Computed values

Task: estimate the PBE result for the (001) rock salt yttrium nitride surface (9.8 Å thick film).
Answer: surface formation energy 0.99 J/m²